Computed values

TiCO4 (Cmmm, No. 65) | DFT-PBEsol | wavenumber of the lowest-lying optical phonon at the Brillouin zone centre (negative if imaginary): -753.3 cm⁻¹
Ag2CoSn (Fm-3m, No. 225) | DFT (LDA) (remark: doubtful) | mean atomic volume: 16 Å^3/atom